Ti₆IrS₂ (P6̄2m) / r2SCAN meta-GGA / mass density: 6.599 g/cm³ / avg. NN distance r_NN: 2.554 Å / lattice parameter a: 6.822 Å / c: 3.394 Å / average Ir-site bond length (6 nearest neighbors): 2.489 Å
Y3PSb2 (P-3m1) / PET-OMAD-S (machine-learned potential) / incompressibility: 70 GPa
La₄IrSeS₂ (P2/m) / DFT (PBEsol) / mean atomic volume: 26 A^3/atom
NpCo₂ (R3̄m) / DFT (PBEsol) / total magnetic moment per atom: 0.0 Bohr magnetons per atom
Sr₃Ag₂Zn₂Sb₄ (P3̄m1) / r2SCAN meta-GGA / heat of formation: -0.7 eV/atom
Mg₂GeSn₃O₆ (Cm) / r2SCAN meta-GGA / mean atomic volume: 17 A^3/atom
SrBi₂O₄ (C2/m), at 1 GPa / rev-vdW-DF2 (remark: doubtful) / direction-averaged hole mass m_h (harmonic mean): 1.993 mₑ
La₂CuIrAs₂O₂ (P4̄m2), -3% biaxial strain in the (001) plane / HSE06 hybrid DFT / average DOS within approximately ±0.2 eV of the Fermi level: 0.305 states/eV per atom
W₂Ru₇Co (P3m1) / HSEsol / mean atomic volume: 13 A^3/atom
VFe₂S₄ (Cm) / r2SCAN meta-GGA (remark: doubtful: the cells may be in different spin or electronic states, so their differences needn't come from the stated change) / heat of formation: -0.6 eV/atom
C₁₁H₂₄Cl₆Ga₂Te₂ (P1̄), at 1 GPa / r²SCAN0 / calculated E_gap: 6.0 eV
Hg₂ZnSeTe₂ (P3m1) / vdW-DF / stiffness matrix element C44: 10.08 GPa / Poisson's ratio (Voigt–Reuss–Hill average): 0.367 / longitudinal wave speed c_L in a polycrystal: 2.838 km s⁻¹ / polycrystalline shear wave velocity: 1.300 km s⁻¹ / elastic-constant Debye temperature T_D: 134.1 K
Hf₁₀PdPt (C2/m) / TM / mean atomic volume: 20 A^3/atom
HfPd₇ (Fm3̄m), at 3 GPa / PET-OMat-S (machine-learned potential) / mean atomic volume: 15 A^3/atom
Ta₃Co₅ (Cmmm), -1.2% uniaxial strain along [010] / DFT (PBEsol) / mean atomic volume: 13 A^3/atom
LiCaCl3 (Cmc21), +1.12% shear strain between [001] and [010] / DD-PBE0 / calculated E_g^dir: 8.269 eV
TaSSe, two-dimensional crystal, +3% uniaxial strain along a shortest lattice vector / DFT-LDA (remark: without LO-TO splitting) / top zone-centre optical mode: 359 cm^-1
LiNbPtZn (F4̄3m) / DFT-LDA / direction-averaged hole mass m_h (harmonic mean): 0.202 mₑ / G_Hill: 78.58 GPa / Young's modulus (Voigt–Reuss–Hill average): 205.2 GPa / stiffness matrix element C11: 225.3 GPa / stiffness matrix element C12: 150.8 GPa
Ga4AlAsP4 (Imm2), +4.5% shear strain between [100] and [010] / r2SCAN meta-GGA / electron effective mass: 0.34 mₑ
Mn₃Sn₂ (Pnma), -0.75% biaxial strain in the (001) plane / DFT (PBEsol) / mean atomic volume: 16 A^3/atom
Co₄PtNi₃ (C2/m) / r2SCAN meta-GGA / calculated E_gap: 0.0 eV
TiW₂AlC₂ (P6₃/mmc), +1.5% biaxial strain in the (0001) plane / SCAN+rVV10 / average DOS within approximately ±0.4 eV of the Fermi level: 0.418 states/eV per atom
Na₃SeO₄F (I4/mcm) / LAK / calculated E_g^dir: 4.590 eV
TiSn₃TeS₇ (Pm) / r²SCAN+D3(BJ) / calculated E_gap: 0.0 eV